harmonic transition-state theory on optB88-vdW//rev-vdW-DF2 gives the splitting of surface-bound Rh(CH3C(CH2)CH3)(CO)2 into Rh(CO)2 and CH3C(CH2)CH3 adsorbates on the aluminum/rhodium-terminated (110) face of RhAl (remark: the same calculation in rev-vdW-DF2 missed its lab check on barriers) a log10 of the rate constant of the forward reaction in s⁻¹ at 200 °C of 8.3, a log10 of the rate constant of the forward reaction in s⁻¹ at 300 °C of 9.3, a log10 of the rate constant of the forward reaction in s⁻¹ at 400 °C of 10.1 and a log10 of the backward rate constant in site⁻¹ s⁻¹ at 300 °C and unit coverages of 11.0. r²SCAN-D4//ωB97X-D3(BJ) predicts that an intermediate of the gas-phase oxidative addition Rh(acac) + H2 → RhH2(acac) (triplet, with both the old and the new bonds; acac: acetylacetonate) (remark: not checked against measurements; a ground state's spin is unsure) has a ΔH_298 with respect to the isolated reactants of -100.9 kJ/mol. PW6B95-D3(BJ)//ωB97X-D3(BJ) predicts that the gas-phase ligand exchange Ni(EtCp)2 + AlH3 → NiH(EtCp) + AlH2(EtCp) (remark: not checked against measurements) has a molar reaction enthalpy Δ_rH at T = 298 K of 76.0 kJ/mol. LAK ΔSCF on r²SCAN geometries predicts that an In atom (with a share of the trapped electrons; neighbours O at 2.16, 2.18, 2.18 and 2.25 Å; nearest metal In at 2.89 Å; 2.48 Å from the defect) at an O vacancy holding one H (charge -1; as H on metal; the missing O was bonded to 1 In and 2 Ga; nearest metals Ga at 1.7 Å, Ga at 1.8 Å, In at 2.5 Å, Ga at 3.4 Å and Zn at 3.4 Å) in amorphous InGaZnO4 generated with a cooling rate of 270 K/ps (remark: not checked against measurements; a learned potential made the glass; metals trap two of the electrons, and in HSE06 such forms are almost never as stable as charge +1; includes a lasting rearrangement of the glass; without the cell's charged background, about 0.2 eV higher per unit of positive charge) has an In 3d chemical shift in binding energy, referenced to the average of all In sites in the defect-free film of 0.28 eV. DFT-HSE06 gives oxygen vacancy (V_O) close to the interface between amorphous SiO2 and amorphous InGaZnO4 (site in the amorphous InGaZnO4 film, 3.3 Å off interface 1, bonds to 1 gallium, 1 indium and 2 zinc) (remark: one site in one model) a total spin moment in charge state 0 of 0.00 μ_B and a minimum cross-vacancy Ga-In distance, q = 0 of 2.74 angstrom. ωB97M(2)//PBE0-D3(BJ) predicts that the gas-phase reaction Mg(CF3)Cl → MgCl + CF3 (remark: not checked against measurements) has an enthalpy of bond dissociation at 298 K of 261.6 kJ/mol. binary-encounter-Bethe (BEB) theory on Hartree-Fock orbitals with an ωB97M-V threshold gives gaseous B2Br4 (name: diboron tetrabromide) (remark: not checked against measurements) a total electron-impact ionization cross section at 100 eV of 17.2 Å², a total electron-impact ionization cross section at 200 eV of 12.9 Å², a total electron-impact ionization cross section at 500 eV of 7.27 Å² and a total electron-impact ionization cross section at 1000 eV of 4.33 Å². optB88-vdW//r²SCAN+rVV10 predicts that the reaction O-H* + AlMe2(OiPr) → O-AlMe(OiPr)* + CH4 (AlMe2(OiPr) = isopropoxodimethylaluminium) on amorphous Al2O3 with 7.2 OH per nm² (1.11 nm² cell) (remark: not checked against measurements; one patch of a glass that a learned potential made; the slab has a lower form) has an energy change of reaction from isolated reactants to adsorbed products of -3.34 eV, an overall reaction energy, separated reactants to separated products of -3.18 eV and a reaction energy for desorption of the gaseous product of 0.17 eV. rev-vdW-DF2 predicts that the reaction Mo((CH3)3CN)2(N(CH3)2)2(g) + 6 HCHO(g) → Mo(s) + 4 C2H2(g) + 4 HCN(g) + 6 CO(g) + 15 H2(g) (remark: this method missed its lab check, putting depositions too far uphill) has an electronic contribution to the reaction energy of 22.83 eV, a ΔG at 200 °C with each gas at 1 bar of 4.87 eV, a ΔG at 300 °C with each gas at 1 bar of 1.88 eV and a ΔG at 400 °C with each gas at 1 bar of -1.15 eV. HSE06 on r²SCAN geometries predicts that an O atom (bonded to 1 In and 2 Ga; to 2 In and 2 Ga without the defect; 2.96 Å from the defect) at an O vacancy holding one H (charge +1; as H on metal; the missing O was bonded to 1 In and 2 Ga; nearest metals Ga at 1.8 Å, Ga at 2.2 Å, In at 2.5 Å, Ga at 2.8 Å and In at 3.6 Å) in a-InGaO (In:Ga = 1:1) (remark: such values missed their lab check; a learned potential made the glass) has an electric quadrupole coupling constant C_Q of the O-17 nucleus of 5.37 MHz. B2GP-PLYP-D3(BJ)//ωB97X-D3(BJ) gives the gas-phase dissociative ionization e⁻ + NMe2 → NMe + CH3⁺ + 2 e⁻ (parent molecule: dimethylaminyl radical) (remark: not checked against measurements) a 0 K thermochemical limit for the reaction of 12.75 eV. LAK predicts that AlNiZr (P-62m) (r2SCAN-optimized geometry) has a mean Fermi velocity v_F of 4.20 ×10⁵ m/s. LAK on r²SCAN geometries gives ZnO:Sb (P63mc, [Sb] = 1.2×10²¹ cm⁻³, 2.78% of Zn sites) (periodically repeated neutral impurity with 3m point symmetry, at the pure host's r2SCAN lattice constants, SOC not included) (remark: the same calculation in HSE06 missed its lab check; another form is close in energy, and other methods may prefer it) a calculated host band gap change from the same number of free electrons alone (jellium countercharge, no dopant atoms) of -0.009 eV, an absorption-edge upshift ΔE (undoped host + jellium, same electron concentration n) of 1.313 eV, an optical effective mass of the undoped host with the same number of electrons added in a jellium background of 0.469 m_0 and an unscreened plasma energy ħω_p of the undoped host at the same electron density in jellium of 1.86 eV. optB88-vdW//rev-vdW-DF2 gives copper(I) iodide (CuI) (P6_3mc) (remark: not checked against measurements) a harmonic ΔG of formation from Cu(s) + I2(g) at 200 °C and 1 bar I2 of -0.213 eV/atom, a harmonic ΔG of formation from Cu(s) + I2(g) at 300 °C and 1 bar I2 of -0.182 eV/atom and a harmonic ΔG of formation from Cu(s) + I2(g) at 400 °C and 1 bar I2 of -0.152 eV/atom. DFT-r2SCAN predicts that Zr on Si's site next to interstitial H in alpha-quartz SiO2 (P3221) (charge +1) has an O Bader charge (one atom, 1.0 Å from the defect center) of -1.47 e, an O Bader charge (one atom, 2.1 Å from the defect center) of -1.41 e, a Si Bader charge (one atom, 2.6 Å from the defect center) of 3.22 e, an O Bader charge (one atom, 2.7 Å from the defect center) of -1.42 e, a q_Bader(O) for one atom 3.0 Å from the defect center (lower of 2 distinct values at this distance) of -1.61 e and a Bader charge on a single O atom at 3.0 Å from the defect centre, the higher of 2 distinct values there of -1.41 e. r²SCAN with HSE06 band edges gives Ru on Al's site in GaAl7N8 (Cm) (an ordered alloy, on the 4b site with 4 N neighbours at a mean 1.89 Å) a lowest thermodynamically stable charge state of -2 e. RPBE + a Boltzmann size-effect model predicts that hcp Pb (P63/mmc) (averaged over orientations, single crystal with fully diffuse surfaces) (remark: the phonons aren't converged; the lattice has imaginary phonons at 295 K in one or more functionals) has a ρ_film (5 nm, 295 K) of 33.6 μΩ·cm, a ρ_film (10 nm, 295 K) of 28.7 μΩ·cm, a ρ_film (20 nm, 295 K) of 26.3 μΩ·cm and a ρ_film (50 nm, 295 K) of 25.0 μΩ·cm. r²SCAN with semicore states predicts that an In atom (bonded to 6 O at 2.06 to 2.47 Å) in amorphous oxide with a metal composition of In:Ga:Zn = 4:1:1 (quenched structure 4, no defects) (remark: such values missed their lab check, which had only other elements; a learned potential made the glass) has a ¹¹⁵In quadrupolar coupling constant C_Q of 217 MHz. HSE06//r²SCAN+rVV10 gives the reaction 1/2 H2(g) → H(surface) on Si(100) slab with H surface coverage of 3.4 atoms per square nanometre, built from the bare p(2×2) surface with buckled dimers (surface unit cell of 1.18 nm²) (remark: r2SCAN+rVV10 missed its lab check on metals) an average reaction energy from zero to this coverage of -1.07 eV and a mean energy change of the reaction on going from 1.7 nm⁻² to this coverage of -1.09 eV. r²SCAN+rVV10 gives Mo(CO)6 adsorbed on a full inhibitor layer of benzotriazole (bound by benzotriazole → C6H5N3*; 2.0 per nm²), less one molecule per cell, on clean (110) surface of tungsten (1.48 nm² surface unit cell) (remark: not checked against measurements) an adsorption energy of the intact molecule, negative when bound of -0.56 eV. DFT-r2SCAN gives an In atom (with a share of the trapped electrons; neighbours O at 2.14, 2.16, 2.28 and 2.60 Å; nearest metal In at 2.84 Å; 4.36 Å from the defect) at interstitial H (charge -1; as a hydroxyl; nearest metals Ga at 2.4 Å, In at 2.5 Å, In at 2.6 Å, Zn at 2.7 Å and In at 3.0 Å) in amorphous In-Ga-Zn oxide (In:Ga:Zn = 2:1:1) (remark: a learned potential made the glass; it may ionize in a larger cell; metals trap two of the electrons, and in HSE06 such forms are almost never as stable as charge +1) a Δn_s in the atomic sphere relative to the same atom without the defect of 0.22. DFT-r2SCAN predicts that an O atom (bonded to 2 In and 1 Ga; 2.83 Å from the defect) at an O vacancy holding two H (charge +2; as one H on metal and a hydroxyl; the missing O was bonded to 1 In and 2 Ga; nearest metals In at 1.8 Å, Ga at 1.8 Å, Ga at 2.7 Å, Ga at 2.9 Å and Ga at 3.5 Å) in amorphous In-Ga oxide (In:Ga = 3:1) (remark: not checked against measurements; a learned potential made the glass; without the cell's charged background, about 0.2 eV higher per unit of positive charge; with the core hole its sign may differ) has an initial-state ΔBE(O 1s) vs. the O mean in the defect-free film of -0.46 eV and an O 1s BE shift (initial state only, same atom, defective minus pristine) of 0.14 eV. r²SCAN+rVV10 predicts that polar o-ZrO2 with 6.25% of the cations replaced by Sc and 1.56% of the O sites left vacant as compensation ((111)-oriented film, ε = +1% (biaxial), one Zr30Sc2O63 special quasirandom structure, monodomain, x1 along the long cell axis, x3 along P referenced to fluorite) (remark: not checked against measurements) has an effective thin-film piezoelectric coefficient d33,f (substrate-clamped, along the surface normal) of -0.56 pm/V. PBE0-D3(BJ)//ωB97X-D3(BJ) predicts that the gas-phase dissociative ionization e⁻ + La(OH) → La⁺ + OH + 2 e⁻ (remark: not checked against measurements; an atom's spin-orbit lowering may be too small) has a 0 K thermochemical limit for the reaction of 10.71 eV.